r2SCAN predicts that the Lomer edge dislocation in SiC (F-43m, No. 216) (Burgers vector 1/2⟨110⟩, line along ⟨110⟩, glide plane (001), core structure: 5/7 ring, dipole array with cores 15 Å apart) (remark: not checked against measurements; the crystal between the cell's cores is strongly sheared) has a θ_min at the C core of 92 degrees, a max. bond angle, C dislocation core of 129 degrees, a min. ΔV_Voronoi/V_bulk, C core of -13.3 % and a max. ΔV/V_bulk of the atomic Voronoi cells at the C core of 19.8 %. r2SCAN with HSE06 band edges predicts that interstitial Ta in ScAl7N8 (Cm) (an ordered alloy, in the growth that favours it most, with chemical potentials relative to the elements of -0.43 eV for Ta) (remark: a lower state may be missing; an unsure finite-size correction; the host itself is unstable; the chemical potentials are unsure; not checked against measurements) has an E_form at the VBM (q = +5) of -3.66 eV. HSE06 on r2SCAN+rVV10 geometries predicts that Zr:HfO₂, tetragonal P42/nmc, 25% cation-site substitution, dopants ordered into adjacent cation planes in turn perpendicular to the polar-phase c axis (stress-free, Hf24Zr8O64 cell) has a theoretical energy band gap (counting any defect levels) of 6.12 eV. RPBE//rev-vdW-DF2 predicts that NO adlayer on Si-terminated Mo₅Si₃(110) (1.01 nm² cell) (remark: not checked against measurements) has a mean adsorption energy (per adsorbate, negative for favorable adsorption) at a surface density of 1.0 nm⁻² of -1.98 eV, a mean adsorption energy (per adsorbate, negative for favorable adsorption) at a surface density of 4.0 nm⁻² of -1.80 eV, a mean adsorption energy (per adsorbate, negative for favorable adsorption) at a surface density of 5.0 nm⁻² of -1.63 eV and a mean adsorption energy (per adsorbate, negative for favorable adsorption) at a surface density of 6.0 nm⁻² of -1.59 eV. PBEsol gives Ruddlesden-Popper Sr3Ti2O7 with 1 Zr for Ti in 2 formula units (stress-free, space group C2, the ideal Ruddlesden-Popper cell's axes a ≤ b, single domain at 0 K and fixed strain) (remark: the same calculation in r2SCAN+rVV10 missed its lab check; the cell is polar, so this may be a frozen ferroelectric's response; its symmetry isn't settled) a large-signal permittivity along b over ±1 MV/cm of 126, a change in polarization along b on applying 1 MV/cm of 11.05 μC/cm2 and an energy storage density at 1 MV/cm along b of 3.91 J/cm³. r2SCAN gives bismuth substituting for zinc (BiZn) in ZnO (charge +3, atom: Zn with 3 O at 1.90 to 1.91 Å, 5.3 Å from the defect) a QTAIM atomic charge of Zn in the ground state of 1.23 e and a defect-induced change in the Bader charge on zinc of -0.04 e. ωB97M-V//ωB97X-D3(BJ) gives the gas-phase dissociative electron attachment e⁻ + Ta(OEt) → Ta⁻ + OEt (remark: not checked against measurements; an atom's spin-orbit lowering may be too small; a structure keeps a stray imaginary mode) a thermochemical threshold E_th(0 K) of 4.43 eV. r2SCAN gives an In atom (neighbours O at 2.10, 2.14, 2.16, 2.31, 2.37 and 2.38 Å; nearest metal In at 3.34 Å; 4.77 Å from the defect) at an O vacancy (charge +1; the missing O was bonded to 3 In and 1 Ga; nearest metals Ga at 1.7 Å, In at 2.2 Å, In at 2.5 Å, In at 2.9 Å and In at 3.4 Å) in amorphous In-Ga-Zn oxide (In:Ga:Zn = 3:1:1) (remark: a learned potential made the glass; this form is never the stable one in HSE06) a s contribution to the local spin moment in the PAW sphere of 0.002 electrons, a l = 1 projected spin population in the atom's PAW augmentation sphere of 0.001 electrons and a d-projected spin population within the atomic PAW sphere of 0.001 electrons. HSE06-D3(BJ)//r2SCAN+rVV10 gives the reaction Ru(tmm)(CO)3 → Ru(tmm)(CO)2* + CO (Ru(tmm)(CO)3 = tricarbonyl(trimethylenemethane)ruthenium) at a full inhibitor layer of 1,2,4-triazole (bound by triazole + NH2* → C2H2N3* + NH3; 3.4 per nm²), less one molecule per cell, on amorphous Si3N4 with 4.3 NH2 and 4.3 NH per nm² (1.16 nm² cell) (remark: not checked against measurements; its edge-sharing tetrahedra may be unusually reactive; one patch of a glass that a learned potential made; the slab has a lower form) a TS energy relative to separated reactants of 1.22 eV, an activation barrier relative to the adsorbed state of 2.02 eV, a ΔE_TS = E_TS(with inhibitor) − E_TS(without inhibitor), best site on each surface of 0.38 eV, a final-state energy with products adsorbed, relative to reactants at infinite separation of 0.49 eV and a net reaction energy with reactants and products at infinite separation of 0.74 eV. HSE06-D3(BJ)//r2SCAN+rVV10 with a CCSD(T) cluster correction predicts that the etch step (*O)3Si(CF3) + HF(g) + H2O(g) → (*O)2SiF(CF3) + *OH + H2O(g) (HF breaking the Si-O back bond, with H2O as the proton's relay) on α-cristobalite SiO2(101) with 4.9 single silanols per nm² (1.63 nm² cell) (remark: not checked against measurements; a better way to the gas may need less; the product is barely a minimum) has a desorption energy E_des of the volatile product of 0.63 eV. a collision-limit estimate on ωB97M-V//PBE0-D3(BJ) gives the gas-phase reaction Ca(nacnac)2 → Ca(nacnac) + nacnac (nacnac: N,N'-dimethyl-2,4-pentanediiminato) (remark: not checked against measurements) a common logarithm of an upper bound on the high-pressure-limit rate constant in s⁻¹ at 200 °C of -26.7, a common logarithm of an upper bound on the high-pressure-limit rate constant in s⁻¹ at 300 °C of -18.4 and a common logarithm of an upper bound on the high-pressure-limit rate constant in s⁻¹ at 400 °C of -12.6. transition-state theory on r2SCAN+rVV10 gives the reaction Si-H* + B2H6 → Si-B2H5* + H2 on Si(100)-(2×1), with one H on each dimer atom (1.18 nm² cell, gas at 10 Pa) (remark: this method missed its lab check on sticking probabilities; a lower path may exist; other bonds change too) an activation energy for reaction out of the adsorbed state from the Arrhenius equation at 250 °C of 1.34 eV, a log10(A / s⁻¹) for the reaction from the adsorbed state at 250 °C of 12.5, a log10 of the rate constant from the adsorbed state in s⁻¹ at 250 °C of -0.4, a log10 of the back-reaction rate constant in s⁻¹ at 250 °C of 12.1 and a log10 of the reactive sticking coefficient at 250 °C of -14.1. LAK on r2SCAN geometries gives an O atom (bonded to 3 In and 1 Zn; 3.53 Å from the defect) at an O vacancy (charge 0; the missing O was bonded to 4 In; nearest metals In at 1.7 Å, In at 2.2 Å, In at 2.3 Å, In at 2.6 Å and Zn at 3.1 Å) in a-InZnO (In:Zn = 1:1) (remark: such values missed their lab check; a learned potential made the glass; includes a lasting rearrangement of the glass) a NQCC C_Q for ¹⁷O of -2.08 MHz. ωB97M-V/SMD//B3LYP-D4 predicts that the second transition state in the aqueous cleavage of the Si-C bond of Si(OH)2-CH2 in the ring Si(OH)2CH2(SiH2CH2)2 (a cluster model of SiC or SiCO) by F⁻ (3 further explicit waters, etchant at 1 mol/L, associative path; at this point: Si-C breaks and H transfer) has a Si-C Wiberg bond order (bond to the leaving group) of 0.14, a q_IAO(central Si) of 1.84 e and an intrinsic atomic orbital (IAO) charge of the departing carbon of -1.23 e. LC-ωPBE-D3(BJ)/SMD//B3LYP-D4 predicts that the aqueous cleavage of the Si-Cl bond of SiCl3-Cl by water (3 further explicit waters, in pure water, associative path) (remark: this method missed its lab check; the change with temperature is unreliable) has a log10 of the pseudo-first-order Eyring rate constant per bond in s⁻¹ at 80 °C in pure water of 4.2 and a log10 of the pseudo-first-order Eyring rate constant per bond in s⁻¹ at 160 °C in pure water of 4.5. r2SCAN+rVV10 predicts that a single Rh adatom at an A step (with a square microfacet), with Si in every second site of its edge, of Rh(111) (remark: this method missed its lab check on barriers; the adatom is metastable, as it's lower once it enters or rearranges the surface; the slab's magnetism may be an artefact; the added element's arrangement is assumed) has a terrace hopping barrier, upper terrace of 0.119 eV, a hopping activation energy along the base of the step of 0.864 eV, an activation energy for hopping down over the step edge, starting at the upper edge of 0.632 eV, an Ehrlich–Schwoebel barrier for hopping (step-descent saddle energy minus terrace saddle energy) of -0.172 eV, a step-descent barrier by exchange, from the upper step edge of 0.069 eV and an ESB for descent by exchange (descent transition state relative to terrace transition state) of -0.735 eV. PBE0-D3(BJ)/SMD//B3LYP-D4 gives the cleavage of the Si–Si bond in the Si cluster model SiH₂(OH)-SiH₃ by HF in water (3 further explicit waters, etchant at 1 mol/L, associative path) (remark: this method missed its lab check; the change with temperature is unreliable) a log10 k (Eyring, per bond, k in s⁻¹, 80 °C, 1 M etchant) of -0.9. r2SCAN predicts that an In atom (bonded to 4 O; to 5 O without the defect; 2.25 Å from the defect) at an O vacancy (charge +2; the missing O was bonded to 4 In; nearest metals In at 1.7 Å, In at 2.1 Å, In at 2.3 Å, In at 2.5 Å and Zn at 3.2 Å) in non-crystalline In–Ga–Zn oxide with [In]:[Ga]:[Zn] = 5:1:6 (remark: such values missed their lab check, which had only other elements; a learned potential made the glass; includes a lasting rearrangement of the glass) has an indium-115 quadrupolar coupling C_Q of 266 MHz and a quadrupolar asymmetry of 0.66. DD-PBE0 on HSE06 geometries predicts that titanium substituting for hafnium (TiHf) in ZrHfO₄ (Pc, No. 7) (polar orthorhombic phase, Hf and Zr in alternate (001) planes, charge +1, spin 1/2, about C1 symmetry, nucleus: O with 1 Ti at 1.89 Å, 1 Zr at 2.25 Å and 1 Hf at 2.52 Å, 2.29 Å from the atom with the most spin) (remark: a lower, rearranged state exists) has an isotropic ¹⁷O HFCC of -39.4 MHz, an anisotropic ¹⁷O hyperfine coupling constant b (A∥ = a + 2b) of -58.6 MHz, a nuclear quadrupole coupling constant of ¹⁷O of -5.62 MHz and a Voronoi atomic spin population ρ of 0.369 electrons. B2GP-PLYP-D3(BJ)//ωB97X-D3(BJ) gives gaseous MoCp(OH)⁺ (quartet, cation of: (cyclopentadienyl)(hydroxo)molybdenum) (remark: the doublet is spin-contaminated, so the true gap may differ much) a change in electronic energy from quartet to doublet of 0.49 eV. ωB97M-V//ωB97X-D3(BJ) gives gaseous Ir(C5Me5) (name: (pentamethylcyclopentadienyl)iridium) (remark: a ground state's spin is unsure) a positive-ion energy change on relaxing from the neutral's geometry of -0.23 eV and an energy of the optimised anion relative to the vertically formed anion of -0.15 eV. optB88-vdW//rev-vdW-DF2 gives Ir(cyclo[CCHCHCHCH])(cod) adsorbed on Ir(211) (cod: 1,5-cyclooctadiene) (remark: the same calculation in rev-vdW-DF2 missed its lab check; some starts fell apart, so it may be short-lived) a ΔE_f (vs. Ir(s), CH₄(g), H₂(g)) of 9.79 eV. rev-vdW-DF2 gives CH₃F on the Si-terminated PtSi(011) surface (axes b < a < c) (remark: this method missed its lab check on binding energies) a harmonic Gibbs free energy of adsorption at 10 Pa and 200 °C of 0.75 eV, a harmonic Gibbs free energy of adsorption at 10 Pa and 300 °C of 0.94 eV and a harmonic Gibbs free energy of adsorption at 10 Pa and 400 °C of 1.12 eV. B3LYP-D4/C-PCM gives transition state 1 in the aqueous-phase Ga–As scission of the GaAs model cluster Ga(OH)₂(H₂O)-AsH₂ by H₃PO₄ (3 further explicit waters, etchant at 1 mol/L, a path on which the metal first binds the new group; at this point: Ga-O forms) a d(Ga–As) for the bond to the leaving group of 2.411 angstrom, a magnitude of the imaginary wavenumber of 60 1/cm, a Ga···O distance for the bond being formed of 2.820 angstrom and an angle of the bond being formed to the leaving-group bond of 85 degrees.